{"compound": "GaSnSb", "space_group": "P-3m1", "system": "[1-100] axis strained by +3%, remaining dimensions unchanged", "method": "OFR2", "D(E) averaged from about 0.2 eV below to about 0.2 eV above EF [states/eV per atom]": 0.033, "strain energy [meV/atom]": 6.654, "uniaxial stress (+ tensile, − compressive) [GPa]": 2.358}